Calculated properties

formula, space group, system, theory, calculated minimum direct band gap [eV], observed
tungsten disulphide, -, "2D form, -1.5% biaxial strain in its plane", HSE06, 2.818, -
C, Fd-3m, "+1% biaxial strain in the (111) plane, other dimensions held", non-SCC DFTB (tight binding), 7.490, "unstrained C (diamond, Fd-3m): smallest direct gap 7.02 eV (single crystal, 295 K, type IIb, optical)"
AlScLa2O6, #123, at 5 GPa, HSE03, 4.169, -
TaBiSn2O6, #25, -, PBE0, 3.268, -